Calculated properties

[HSE] MgCu₂Se₂ (magnesium copper selenide) [R3̄m, rhombohedral], (112̄0)-oriented surface, 7.8 Å slab: average nearest-neighbor distance = 2.456 Å, film thickness t from the outermost nuclear positions = 6.484 Å, minimum distance between any two atoms = 2.409 Å
[r²SCAN] Al₂GaS₃ (aluminum gallium sulfide) [C2/m, monoclinic] (remark: doubtful: it includes the strain energy of another functional's geometry): ΔH_mix relative to GaS (C2/m) and AlS (C2/m) = -10.73 meV/atom